Ga4AsBi3 (P-43m) was studied in LDA, where its formation energy from the elements equals -0.03 eV atom⁻¹.
Co2PdGeSi2 (P4/mmm) was studied in PBEsol, where its DOS within ~0.2 eV of EF equals 0.675 states/eV per atom, its spin polarization near EF equals -38.03 % and its largest on-site spin moment equals 0.471 μB.
PbMgSn2Se4 (Cmmm) was studied in MACE-MPA-0 (machine-learned potential), where its formation energy from the elements equals -0.64 eV atom⁻¹.
TaWMoN3 (R3) (uniaxially strained by +1.5% along [0001]) was studied in PBEsol, where its DOS within ~0.4 eV of EF equals 0.422 states/eV per atom, its ΔE vs. the undeformed cell equals 4.696 meV/atom and its uniaxial stress (tension positive) equals 10.25 GPa.
Within r2SCAN, InGa5B2As8 (R3m) is found to have a mean atomic volume of 21.2 Å^3/atom.
CdI3 (C2) (+2.4% biaxial strain in (100), no Poisson relaxation) was studied in r2SCAN, where its mean NN distance equals 2.839 angstrom, its minimum first-shell coordination distance d_min of I equals 2.822 angstrom and its d_max from I to its first coordination shell equals 2.938 angstrom.
Ga5Al3Te3Se5 (P3m1) (at 2 GPa) was studied in GLLB-SC, where its conduction-band effective mass equals 0.45 m₀.
Within HSE06+D3, C4H16B5NO11 (P1) (+1.5% biaxial strain in (001), no Poisson relaxation) (remark: doubtful) is found to have a harmonic mean of the directional hole effective masses of 8.998 m₀.
TaRuFeIn (F-43m) was studied in PBEsol, where its DOS within ~0.2 eV of EF equals 0.229 states/eV per atom, its average Fermi velocity equals 2.228 10⁵ m/s, its VRH shear modulus G equals 109.1 GPa, its aggregate Young's modulus Y (VRH) equals 282.9 GPa, its elastic stiffness c11 equals 362.7 GPa and its elastic stiffness c12 equals 166.0 GPa.
Within WC, LiMnBi (P4/nmm) (remark: not the ground state; doubtful: it includes the strain energy of another functional's geometry) is found to have a formation energy from the elements of 0.16 eV atom⁻¹.
Li2CoCrO4 (C2/m) was studied in PBEsol, where its lattice parameter along the a axis equals 9.577 angstrom, its b-axis length equals 2.827 angstrom, its unit-cell parameter c equals 4.914 angstrom, its calculated density equals 4.783 g/cm3, its mean NN distance equals 1.961 angstrom and its cell angle beta (conventional cell) equals 99.79 deg.
Within r2SCAN+D3(BJ), C12H12S4 (P2_1/c) (at 3 GPa) (remark: without LO-TO splitting) is found to have a highest Γ-point phonon frequency of 3137 cm⁻¹.
Within HSE06, MnNi3Pd (I4mm) is found to have a DOS within ~0.2 eV of EF of 0.253 states/eV per atom, a spin polarization near EF of -18.34 % and a largest on-site spin moment of 3.896 μB.
Cu3Pd3In2SnSb (Pm) (+1% biaxial strain in the (001) plane) was studied in r2SCAN, where its DOS within ~0.2 eV of EF equals 0.270 states/eV per atom and its direction-averaged in-plane stress σip (positive for tension) equals 1.794 GPa.
Within PBEsol, Rb2AgLuF6 (Fm-3m) is found to have a calculated lowest direct band-gap energy E_dir of 2.861 eV.
USb (Pm-3m) was studied in HSE06, where its net magnetization equals 1.51 Bohr magnetons per atom.
TiMoTaC3 (P3m1) was studied in vdW-DF3-opt2, where its mean atomic volume equals 10.5 Å^3/atom.
Hf2ZrVN4 (Pmmm) (cell parameters taken from Hf2ZrTiN4) was studied in r2SCAN, where its net magnetization equals 0.27 Bohr magnetons per atom.
Within GFN1-xTB (tight binding), NbWSe5 (P21/m) (+2.4% biaxial strain in the (100) plane, other dimensions held) is found to have a calculated band gap of 0.00 eV.
SrMoNO2 (P4/mmm) was studied in PBEsol, where its DOS within ~0.2 eV of EF equals 0.217 states/eV per atom.
Within MVS, cubic double perovskite ScPb2TaO6 (at 12 GPa) is found to have a conduction-band effective mass of 0.27 m₀.
Pd7Ge (Fm-3m) was studied in AM05, where its bulk modulus K equals 206 GPa.
C6H4BCl3N2S (C2/m) was studied in rVV10, where its lowest zone-centre optic mode frequency (negative when imaginary) equals 52.76 cm⁻¹.
Hf3Pt (Pm-3n) was studied in r2SCAN-L, where its DOS within ~0.2 eV of EF equals 1.114 states/eV per atom.